[DFT-PBE] Ta₂Nb₂CN₃ (P6̄m2, #187), +1.6% biaxial strain in the (0001) plane: relative change in the (0001) interplanar spacing = -1.743 %